compound  space group  case  method  remark  result
monoclinic HfO2  -  calcium substitutional on hafnium next to a nitrogen substitutional on oxygen, charge +2, spin 1/2, on the O site with 3 Hf at a mean 2.08 Å, about C1 symmetry, nucleus: O with 3 Hf at 2.05 to 2.12 Å, 2.59 Å from the atom with the most spin  HSE  -  isotropic ¹⁷O HFCC -4.54 MHz; A_dip(¹⁷O) (A∥ = A_iso + 2A_dip) -3.75 MHz; CQ(¹⁷O) -1.01 MHz; electric field gradient asymmetry parameter 0.43; atomic spin population (Voronoi partitioning) 0.020 electrons; integrated s spin density inside the atomic PAW sphere 0.001 electrons
alpha-Al2O3  R-3c  chlorine substitutional on oxygen next to a zinc substitutional on aluminum, charge +1, spin 1/2, about C1 symmetry, nucleus: O with 3 Al at 1.82 to 1.92 Å, 2.68 Å from the atom with the most spin  r2SCAN on HSE06 geometries  in a test radical the isotropic part was over 25% off the all-electron value  isotropic ¹⁷O HFCC -5.65 MHz; A_dip(¹⁷O) (A∥ = A_iso + 2A_dip) -5.98 MHz
monoclinic ZrO2  P2_1/c  sulfur substitutional on oxygen, charge +1, spin 1/2, on the O site with 3 Zr at a mean 2.09 Å, about C1 symmetry, nucleus: O with 3 Zr at 2.07 to 2.25 Å and 1 S at 2.34 Å, 2.34 Å from the atom with the most spin  DD-PBE0 on HSE06 geometries  this charge is never the stable one  isotropic ¹⁷O HFCC -51.4 MHz; A_dip(¹⁷O) (A∥ = A_iso + 2A_dip) -45.4 MHz; CQ(¹⁷O) -3.25 MHz; atomic spin population (Voronoi partitioning) 0.273 electrons